First-principles data

When Be1 C1 N2 (No. 122) ((001)-plane biaxial strain: +1.5%, cell clamped out of plane) is calculated with HSE06, the mean NN distance is 1.350 Å, the minimum first-shell distance around C is 1.220 Å and the maximum distance from C to its first-shell neighbors is 1.220 Å.
We ran r2SCAN on Ba2 Ge1 Zn7 (No. 115) (at the lattice parameters of Ba2Zn7Cd) and found that its mean NN distance is 2.807 Å and its average nearest-neighbor distance at the 4-coordinate Ge site is 2.654 Å.
When WC-type NbN (No. 187) (sheared by +4.5% between the [0001] and [11-20] axes) is calculated with r2SCAN, the mean NN distance is 2.189 Å, the minimum first-shell distance around N is 2.189 Å and the maximum distance from N to its first-shell neighbors is 2.275 Å.
When Al2 W1 Zr2 (No. 127) (at the lattice parameters of Zr2WSi2) is calculated with r2SCAN, the mean NN distance is 2.561 Å and the average nearest-neighbor distance at the 9-coordinate Al site is 2.692 Å.
We ran r2SCAN on Ag4 Sc1 Sr2 Y1 Zn4 (No. 12) (sheared by +2.25% between the [001] and [010] axes) and found that its mean NN distance is 2.810 Å, its minimum first-shell distance around Ag is 2.588 Å and its maximum distance from Ag to its first-shell neighbors is 3.089 Å.
When C10H4Cl5NO2S (No. 2) (-3% [001] uniaxial strain, lateral dimensions fixed) is calculated with r2SCAN+D3(BJ), the mean NN distance is 1.342 Å, the minimum first-shell distance around S is 1.731 Å and the maximum distance from S to its first-shell neighbors is 1.774 Å.
When Ba1 La1 P2 Pd2 (No. 164) ((0001)-plane biaxial strain: -3.6%, cell clamped out of plane) is calculated with r2SCAN, the mean NN distance is 2.638 Å, the minimum first-shell distance around Ba is 3.287 Å and the maximum distance from Ba to its first-shell neighbors is 3.357 Å.
We ran PBEsol on Cu7 Fe1 (No. 225) (at the lattice parameters of FeIr7) and found that its mean NN distance is 2.691 Å and its average nearest-neighbor distance at the 12-coordinate Cu site is 2.691 Å.
We ran HSE06 on Li2 O7 Si3 (No. 57) (+1.6% [100] uniaxial strain, lateral dimensions fixed) and found that its mean NN distance is 1.662 Å, its minimum first-shell distance around O is 1.582 Å and its maximum distance from O to its first-shell neighbors is 1.658 Å.
We ran r2SCAN on Ir1 Li1 O6 Sn2 (No. 146) (at the lattice parameters of LiIrPb2O6) and found that its mean NN distance is 2.086 Å and its average nearest-neighbor distance at the 6-coordinate Sn site is 2.155 Å.
When Al6 Cu1 Ru2 (No. 71) (at the lattice parameters of Ag2CuAl6) is calculated with r2SCAN, the mean NN distance is 2.544 Å and the average nearest-neighbor distance at the 8-coordinate Ru site is 2.559 Å.
When Be1 Cd2 Se1 Te2 (No. 8) (at the lattice parameters of BeZn2Te2Se) is calculated with PBEsol, the mean NN distance is 2.437 Å and the average nearest-neighbor distance at the 4-coordinate Cd site is 2.623 Å.